Task: estimate the PBE result for α-KH$_2$N.
Answer: mean bond length at the N site for 2-fold coordination 1.032 Å